Within rev-vdW-DF2, the sublimation 1/2 Os2(C5Me5)2H4(s) → OsC10H17(g) (molecular crystal, space group P2/c, 2 formula units per primitive cell) (remark: this method missed its lab check on differences between like compounds; probably too high, as the crystal has no thermal expansion or disorder; a very soft mode may overstate the entropy and pressure) is found to have a molar sublimation entropy Δ_subS_m(298 K, 1 bar) of 227 J/(mol K).
Within rev-vdW-DF2, solid Fe(C7H3N2)(C5H5) (C7H3N2 has SMILES N#CC1=CC=CC1=C=[N-]) (molecular crystal, space group P21/m, 2 formula units per primitive cell) (remark: this method missed its lab check on differences between like compounds; probably too high, as the crystal has no thermal expansion or disorder) is found to have a molar sublimation entropy Δ_subS_m(298 K, 1 bar) of 210 J/(mol K).
solid Fe(C8H7F3NOS)2(OtBu) (C8H7F3NOS has SMILES Cc1nc(C=C([O-])C(F)(F)F)sc1C) (molecular crystal, space group P-1, 2 formula units per primitive cell) was studied in rev-vdW-DF2 (remark: this method missed its lab check on differences between like compounds; probably too high, as the crystal has no thermal expansion or disorder; a very soft mode may overstate the entropy and pressure), where its molar sublimation entropy Δ_subS_m(298 K, 1 bar) equals 295 J/(mol K).
Within rev-vdW-DF2, solid Cr(C9H10S)(CO)3 (C9H10S has SMILES CC1SCc2ccccc21) (molecular crystal, space group P21, 2 formula units per primitive cell) (remark: this method missed its lab check on differences between like compounds; probably too high, as the crystal has no thermal expansion or disorder) is found to have a molar sublimation entropy Δ_subS_m(298 K, 1 bar) of 221 J/(mol K).